Calculated properties

Within HSE06, a nearest-neighbor F_i–H_i pair in InGaZnO4 in P2/m (Ga and Zn ordered in rows, charge +1, spin 1/2, about C1 symmetry, nucleus: O with 2 Ga at 1.81 to 2.07 Å and 1 Zn at 2.02 Å, 2.25 Å from the atom with the most spin) (remark: a lower, rearranged state exists) is found to have a site-projected net spin of p character (PAW sphere) of 0.317 electrons.
the CH3CHCHC adsorbate on Ru(10-15) was studied in rev-vdW-DF2 (remark: this method missed its lab check), where its ΔE_f [CH4(g)/H2(g) reference] equals 2.21 eV.
Within r2SCAN+rVV10, ZrCp(NMe2)3 adsorbed on Si(111), with one CH3 on each top Si atom (0.87 intact molecules per nm²) is found to have a surface preparation energy (distortion to the adsorption geometry) of 0.00 eV, an E_def(adsorbate) of 0.03 eV, an interaction energy between the distorted adsorbate and distorted surface of -0.58 eV and a nonlocal dispersion contribution to the adsorption energy of -0.48 eV.
A nearest-neighbor N_O–Sr_Hf pair in monoclinic HfO2 (charge -1, at a 3-fold site of O, C1 symmetry, local vibrational mode: the only one) was studied in HSE06 at r2SCAN's lattice (remark: its lab check passed, but had no case like this; may lie within the host's longitudinal optical band), where its harmonic vibrational wavenumber equals 893 cm⁻¹.
Within transition-state theory on ωB97M-V//r2SCAN+rVV10 with a CCSD(T) cluster correction, the reaction O-SiHCl2* + NH3 → O-SiHCl(NH2)* + HCl (co-reactant's ligand exchange; following O-H* + SiHCl3 → O-SiHCl2* + HCl; the grafted Si is bonded to one O of the surface) on hydroxylated (101) surface of α-cristobalite SiO2, 4.9 OH nm⁻², all single silanols (1.63 nm² slab cell) (remark: r2SCAN+rVV10 missed its lab check on barriers; the products lie above the transition state) is found to have a lg(r/s⁻¹) per free surface site, gas → TS, 1 Torr, 100 °C of 0.8, a lg(r/s⁻¹) per free surface site, gas → TS, 1 Torr, 200 °C of 0.8, a lg(r/s⁻¹) per free surface site, gas → TS, 1 Torr, 300 °C of 0.8, a lg(r/s⁻¹) per free surface site, gas → TS, 1 Torr, 400 °C of 0.8, a log10(k/s⁻¹) from the adsorbed state at 100 °C of 5.4 and a log10(k/s⁻¹) from the adsorbed state at 200 °C of 6.8.